cubic carborundum (SiC) [#216] was studied in dielectric-dependent hybrid r2SCAN, where its calculated band gap equals 2.6 eV. When it is measured, the band gap is 2.3 eV (3C, indirect).